crystal  space group  system  theory  remark  result
hafnium rhodium silicide HfRhSi  -  thin film exposing the (100) face, approximately 13 Å thick, with Nb on the outermost Hf sites  MS-PBEl  -  DOS within ~0.2 eV of E$_{F}$ 0.541 states/eV per atom; DOS spin polarization near E$_{F}$ 10.01 %; maximum local spin moment 0.486 Bohr magnetons
Tl$_{3}$AlGa$_{2}$Se$_{4}$Te$_{2}$  Cm  -  r2SCAN+D4  doubtful: it includes the strain energy of another functional's geometry  ΔH$_{f}$ -0.40 eV/atom
Sc2Sb  P4/nmm  (101) surface, 3.7 Å film  r2SCAN+SOC  -  work function 2.30 eV
V2Mn3CoSi2  R3m  (11-20) surface, 3.9 Å film  PET-OMat-S (machine-learned potential)  -  surface energy per unit area 2.38 J/m²
Na$_{3}$BrI$_{2}$  I4/mmm  (110)-oriented surface, 15.7-Å-thick slab  BLYP  -  electron affinity 2.03 eV
LaCr4Se8  R-3m  -  PBEsol  -  DOS within ~0.4 eV of E$_{F}$ 0.412 states/eV per atom; DOS spin polarization near E$_{F}$ 86.36 %; maximum local spin moment 2.796 Bohr magnetons
Sc-Hf-Ru compound Sc$_{2}$HfRu$_{3}$  P$\bar{3}$m1  -  HSE06  -  DOS within ~0.4 eV of E$_{F}$ 0.430 states/eV per atom
ordered Mg$_{0.5}$Zn$_{0.5}$Se  I$\bar{4}$2d  -  PET-OMat-S (machine-learned potential)  -  ΔH$_{f}$ -0.97 eV/atom
La-Ga-Al compound LaGa$_{2}$Al$_{4}$  Cmmm  (100)-oriented surface, 4.2-Å-thick slab  r2SCAN+SOC  -  work function 4.04 eV
SnGe5Si8  R3m  neutral H interstitial, 42-atom cell  LDA  -  DOS within ~0.4 eV of E$_{F}$ 0.084 states/eV per atom
AgBiSTe  P4/nmm  Pb substituting for Bi, 1 in 8  r2SCAN  -  DOS within ~0.4 eV of E$_{F}$ 0.382 states/eV per atom
BiTeSe$_{4}$  P2/m  two-dimensional crystal, 2L  mTASK  -  DOS within ~0.2 eV of E$_{F}$ 0.392 states/eV per atom
chromium diarsenide (CrAs$_{2}$)  Cmc2$_{1}$  (110)-oriented surface, 8.8-Å-thick slab  PBEsol  doubtful  maximum local spin moment 2.479 Bohr magnetons
Ta-Ru compound Ta$_{2}$Ru  I4/mmm  (001)-oriented surface, 14.5-Å-thick slab  r2SCAN  -  DOS within ~0.2 eV of E$_{F}$ 1.112 states/eV per atom
Li3NbO4  I-43m  V substituting for Nb, 1 in 4  r2SCAN  -  lattice parameter a 8.318 Å; ⟨d$_{NN}$⟩ (dopant site, 3-fold coordination) 1.737 Å; volume change per atom -2.422 %
LuSi$_{2}$NbO$_{8}$  I$\bar{4}$  neutral V$_{Nb}$ defect, 48-site supercell  DD-r2SCANH  -  theoretical largest energy gap near the Fermi level 1.682 eV; theoretical E$_{LUMO}$ − E$_{HOMO}$ 0.000 eV; total spin moment per cell 5 Bohr magnetons; maximum local spin moment 0.520 Bohr magnetons